Computed values

Q: What does SG4 give for Na₆AsPS₈ [Pm, no. 6] (+2% [001] uniaxial strain) (remark: doubtful)?
A: The average electron effective mass is 1.84 m_e.

Q: What does PBEsol+D3(BJ) give for C6H4BrPO2 [P1] (at 2 GPa)?
A: The average electron effective mass is 1.43 m_e.

Q: What does PBEsol give for chalcopyrite MgGeP₂ ((001) biaxial strain, ε = +1%)?
A: The average electron effective mass is 0.36 m_e.

Q: What does PBEsol give for HP-clinoenstatite MgSiO₃ ([001], [010] shear strain component = +1.8%)?
A: The average electron effective mass is 0.41 m_e.

Q: What does PBEsol+D3(BJ) give for C₅N₄ [R3c, no. 161] (remark: doubtful)?
A: The average electron effective mass is 3.34 m_e.

Task: estimate the HSE06 result for Hf₃Si₃N₈ [C2, no. 5].
Answer: average electron effective mass 0.65 m_e

Task: estimate the HSE06 result for hexagonal perovskite BaNiO₃ ((112̄0) biaxial strain, ε = +2%) (remark: doubtful).
Answer: average electron effective mass 1.34 m_e

Q: What does rVV10 give for C₁₆H₁₀HgN₄S₄ [C2, no. 5] ((001) biaxial strain, ε = -0.8%) (remark: doubtful)?
A: The average electron effective mass is 0.57 m_e.

Task: estimate the r2SCAN result for Al8As7Sb [I-42m].
Answer: average electron effective mass 0.32 m_e

Q: What does r2SCAN+D3(BJ) give for CSe₂ [P4₂/mnm, no. 136] (remark: doubtful)?
A: The average electron effective mass is 1.13 m_e.

Q: What does LDA give for Hg3GeO4 [P1] (+0.75% biaxial strain in the (100) plane)?
A: The average electron effective mass is 0.61 m_e.

Q: What does LDA give for NaCd₂AlTe₄ [I4̄2m, no. 121]?
A: The average electron effective mass is 0.11 m_e.

Task: estimate the AM05 result for Ga₂Al₄P₃Sb₃ [P4̄m2, no. 115] (P4̄m2 ordering, 22% unlike pairs).
Answer: average electron effective mass 0.13 m_e

Q: What does r2SCAN give for PbLaAgSe₃ [P2₁/m, no. 11]?
A: The average electron effective mass is 0.57 m_e.

Task: estimate the r2SCAN result for RaAgSF [P4/nmm, no. 129] (-1.5% [001] uniaxial strain).
Answer: average electron effective mass 0.31 m_e

Q: What does GLLB-SC give for SrPtF₆ [Fm3̄m, no. 225] (under biaxial strain of +4.5% in the (001) plane, other dimensions fixed) (remark: doubtful)?
A: The average electron effective mass is 2.54 m_e.

Task: estimate the TM result for PbCd2ZnSe4 [P1].
Answer: average electron effective mass 0.37 m_e

Q: What does PBEsol give for Al₂SSe₂ [I4₁md, no. 109]?
A: The average electron effective mass is 0.38 m_e.

Q: What does TASK give for ScAgS2O8 [C2/m] (remark: doubtful)?
A: The average electron effective mass is 2.58 m_e.

Q: What does rVV10 give for C₁₀H₈As₃O₆Ta [C2, no. 5]?
A: The average electron effective mass is 1.30 m_e.

Task: estimate the PBEsol result for α-BaCu₂Se₂ (under biaxial strain of +3% in the (001) plane, other dimensions fixed).
Answer: average electron effective mass 0.11 m_e

Task: estimate the HSE06 result for Ga2BPAs2 [Imm2].
Answer: average electron effective mass 0.31 m_e

Task: estimate the PBEsol result for SnSi₄O₉ [C2, no. 5] (remark: doubtful).
Answer: average electron effective mass 1.54 m_e

Task: estimate the LDA result for C₁₄H₁₄N₄O₆ [P1̄, no. 2] (pressurized to 1 GPa).
Answer: average electron effective mass 3.81 m_e

Task: estimate the PBEsol result for MgCdSeTe [R3m].
Answer: average electron effective mass 0.12 m_e

Task: estimate the PBEsol+D3 result for MgLi₂SnS₄ [I4̄2m, no. 121].
Answer: average electron effective mass 0.32 m_e

Task: estimate the PBEsol result for Al₂Si₂O₇ [P2₁/c, no. 14].
Answer: average electron effective mass 0.42 m_e

Q: What does r2SCAN+D3(BJ) give for C5H3I2N [Fmm2] (at 1 GPa)?
A: The average electron effective mass is 0.80 m_e.

Task: estimate the LDA result for monoclinic ZrO₂ [P2₁/c, no. 14] ([010], [100] shear strain component = +3%).
Answer: average electron effective mass 1.64 m_e

Q: What does r2SCAN give for LaAlTiO5 [C2/c] (on the lattice of LaAlSiO5) (remark: doubtful)?
A: The average electron effective mass is 3.88 m_e.

Q: What does TPSS give for Cd2Mn2SSe3 [P1]?
A: The average electron effective mass is 0.20 m_e.

Q: What does HSE06 give for RbLa₂TlSe₄ [P6̄m2, no. 187]?
A: The average electron effective mass is 0.78 m_e.